PtScSi in P-62m was studied in r2SCAN, where its density equals 9.16 g/cm³, its energy above competing phases equals 53 meV/atom, its cohesive energy equals 6.01 eV/atom and its states at Fermi level equals 0.39 per eV per atom.

nickel(II) telluride (NiTe) in P4/nmm was studied in r2SCAN+rVV10, where its density equals 7.43 g/cm³, its energy above competing phases equals 36 meV/atom, its cohesive energy equals 3.85 eV/atom and its states at Fermi level equals 0.57 per eV per atom. As measured, NiTe (NiAs type, P63/mmc) has a density of 8.37 g/cm³ (X-ray density, X-ray powder diffraction). As measured, NiTe (P63/mmc) has a cohesive energy of 660 kJ/mol (heats of formation).

CuW2O6 in P4/mmm was studied in r2SCAN, where its density equals 7.54 g/cm³, its energy above competing phases equals 230 meV/atom, its cohesive energy equals 5.92 eV/atom and its states at Fermi level equals 0.28 per eV per atom.

Within r2SCAN, AlB2Ir5Mn2 in P4/mbm is found to have a density of 14.68 g/cm³, an energy above competing phases of -52 meV/atom, a cohesive energy of 6.38 eV/atom and a states at Fermi level of 0.25 per eV per atom.